SbI3Br2Cl6 [P-1, #2] by hybrid DFT (HSE06) => calculated direct band gap 1.83 eV
MgScAlSe4 [Imma, #74] by hybrid DFT (HSE06) => calculated direct band gap 1.41 eV, calculated band-gap energy (incl. SOC) 1.27 eV
CdAsSe2Br [C2/m] by hybrid DFT (HSE06) => calculated direct band gap 1.47 eV, calculated band-gap energy (incl. SOC) 1.43 eV
Sc3TaO7 [C2221] by hybrid DFT (HSE06) => calculated direct band gap 5.22 eV, calculated band-gap energy (incl. SOC) 5.07 eV
CaMg3Ni2H8 [P-1, #2] by hybrid DFT (HSE06) => calculated direct band gap 2.16 eV
Rb4Sr4BiV3O16 [P-1, #2] by hybrid DFT (HSE06) => calculated direct band gap 3.68 eV
CeHfSi2O8 [I-4m2, #119] by hybrid DFT (HSE06) => calculated direct band gap 3.72 eV
GdMgAlSiN4 [I-4, #82] by hybrid DFT (HSE06) => calculated direct band gap 4.70 eV, volumetric mass density 5.27 g/cm³, signed distance to the hull of all other phases (positive above) 119 meV per atom
NaSn2O3(OH)3 [Cm, #8] by hybrid DFT (HSE06) => calculated direct band gap 4.54 eV
GaTeI [Pnnm] by DFT (r2SCAN) => calculated direct band gap 1.89 eV
CaMnCrO4 [Pc, #7] by r²SCAN+U => calculated direct band gap 1.38 eV
Sr6Zr3O10S2 [P21/c] by hybrid DFT (HSE06) => calculated direct band gap 3.90 eV
V3S4 [C2/m, #12] by hybrid DFT (HSE06) => calculated direct band gap 0.41 eV
SrMnSiO5 [P-1, #2] by DFT (r2SCAN) => calculated direct band gap 1.80 eV
Ba2CaH6 [P-3m1] by hybrid DFT (HSE06) => calculated direct band gap 3.40 eV, calculated band-gap energy (incl. SOC) 3.07 eV
spinel-type Li2MoO4 by r²SCAN+U+rVV10 => calculated direct band gap 4.42 eV